Formula, Symmetry, Functional, Result
Cu₂Mg₅Sr, "Immm, #71", r²SCAN, mean Sr Bader volume 22.2 Å³; mean Mg Bader volume 12.8 Å³; mean Cu Bader volume 47.5 Å³
Al₉Ag₂Ca₃, "Immm, #71", r²SCAN, Ca 3d partial density of states at the Fermi level per eV per Ca atom 0.23; Ag 4d partial density of states at the Fermi level per eV per Ag atom 0.036; Al 3p partial density of states at the Fermi level per eV per Al atom 0.17
InPt₂Ca₂Ge₃, "Cm, #8", r²SCAN, E_f -0.7 eV/atom
RhTiSi₂, "Pnma, #62", r²SCAN, calculated band gap 0.0 eV